Computed values

crystal & space group & case & method & calculated largest spacing between adjacent energy levels near the Fermi level [eV] & calculated HOMO-LUMO gap [eV] \\
\hline
Fe2Ge3 & P-4c2, #116 & - & HSE & 0.657 & 0.657 \\
ordered In0.75Al0.25P0.75Sb0.25 & Cm, #8 & Te incorporated on the Sb sublattice (Te_Sb), site fraction 1/4 & HSE & 0.983 & 0.000 \\